formula & space group & system & method & remark & result \\
\hline
PbTi$_{3}$O$_{7}$ & P2$_{1}$/m, monoclinic & substitutional Zr on the Ti site ($\mathrm{Zr_{Ti}}$) (site 3 of 3), 1 out of 12 & r2SCAN meta-GGA & - & computed widest band gap in the vicinity of the Fermi level 2.359 eV; computed ε(lowest unoccupied) − ε(highest occupied) 2.359 eV \\
Ga$_{2}$AlB$_{2}$As$_{5}$ & R3m, rhombohedral & - & OFR2 & - & computed widest band gap in the vicinity of the Fermi level 0.252 eV; computed ε(lowest unoccupied) − ε(highest occupied) 0.252 eV \\
CsSc$_{3}$Cu$_{2}$Te$_{6}$ & C2/m, monoclinic & neutral Sc vacancy defect ($\mathrm{Vac_{Sc}}$) (6-fold site), supercell size: 36 atoms & HSE06 hybrid DFT & - & computed widest band gap in the vicinity of the Fermi level 0.888 eV; computed ε(lowest unoccupied) − ε(highest occupied) 0.000 eV \\
Na$_{2}$PbI$_{4}$ & Cmmm, orthorhombic & substitutional Sn on the Pb site ($\mathrm{Sn_{Pb}}$), 25% Sn substitution & HSE12s & - & computed widest band gap in the vicinity of the Fermi level 3.097 eV; computed ε(lowest unoccupied) − ε(highest occupied) 3.097 eV \\
ordered Mg$_{0.875}$Zn$_{0.125}$O & R$\bar{3}$m, rhombohedral & substitutional In on the Mg site ($\mathrm{In_{Mg}}$) (site 2 of 4), 14.3% In substitution & HSE06 hybrid DFT & doubtful & computed widest band gap in the vicinity of the Fermi level 1.298 eV; net spin magnetic moment per cell 0.440 Bohr magnetons; maximum local spin moment 0.143 Bohr magnetons \\
CuZn$_{2}$GaTe$_{4}$ & I$\bar{4}$2m, tetragonal & - & HSE06 hybrid DFT & - & computed widest band gap in the vicinity of the Fermi level 1.677 eV; computed ε(lowest unoccupied) − ε(highest occupied) 1.677 eV \\
ScAl$_{5}$N$_{6}$ & P3m1, trigonal & substitutional In on the Al site ($\mathrm{In_{Al}}$) (site 1 of 5), 1 out of 20 & HSE06 hybrid DFT & - & computed widest band gap in the vicinity of the Fermi level 4.319 eV; computed ε(lowest unoccupied) − ε(highest occupied) 4.319 eV \\
InNH$_{5}$OF$_{4}$ & P$\bar{1}$, triclinic & neutral F vacancy defect ($\mathrm{Vac_{F}}$) (site 4 of 4), supercell size: 24 atoms & DFT (PBEsol) & - & computed widest band gap in the vicinity of the Fermi level 3.144 eV; computed ε(lowest unoccupied) − ε(highest occupied) 0.000 eV \\
stannite-type Cu$_{2}$CdGeTe$_{4}$ & - & - & r2SCAN meta-GGA & - & computed widest band gap in the vicinity of the Fermi level 0.371 eV; computed ε(lowest unoccupied) − ε(highest occupied) 0.153 eV \\
Pb$_{4}$SnSe$_{5}$ & C2/m, monoclinic & neutral Se-on-Pb antisite ($\mathrm{Se_{Pb}}$) (site 1 of 2), supercell size: 30 atoms & r2SCAN meta-GGA & - & computed widest band gap in the vicinity of the Fermi level 0.310 eV \\
RbCl$_{3}$ & R$\bar{3}$m, rhombohedral & substitutional Br on the Cl site ($\mathrm{Br_{Cl}}$) (4-fold site), 1 out of 24 & DD-r2SCANH & - & computed widest band gap in the vicinity of the Fermi level 6.031 eV; computed ε(lowest unoccupied) − ε(highest occupied) 6.031 eV \\
K$_{2}$PbO$_{2}$ (potassium plumbite) & P$\bar{1}$, triclinic & - & HSE06 hybrid DFT & - & computed widest band gap in the vicinity of the Fermi level 2.716 eV; computed ε(lowest unoccupied) − ε(highest occupied) 2.716 eV \\
Sr3MoO6 & P21/c & S substituting for O (site 3 of 3), 1 in 24 & DD-PBE0 & - & computed widest band gap in the vicinity of the Fermi level 3.775 eV; computed ε(lowest unoccupied) − ε(highest occupied) 3.775 eV \\
Ca$_{3}$NSb & P6$_{3}$/mmc, hexagonal & substitutional Se on the Sb site ($\mathrm{Se_{Sb}}$), 1 out of 6 & MS2 & - & computed widest band gap in the vicinity of the Fermi level 0.820 eV; computed ε(lowest unoccupied) − ε(highest occupied) 0.000 eV \\
Pb$_{4}$CdS$_{5}$ & I4, tetragonal & - & SCAN+rVV10 & - & computed widest band gap in the vicinity of the Fermi level 1.205 eV; computed ε(lowest unoccupied) − ε(highest occupied) 1.205 eV \\
Ba2H3Br & P-3m1 & Se substituting for Br, 1 in 9 & B1WC & doubtful: the k-mesh, or the interpolation on it, may be too coarse & computed widest band gap in the vicinity of the Fermi level 2.453 eV; net spin magnetic moment per cell 1 Bohr magnetons; maximum local spin moment 0.039 Bohr magnetons \\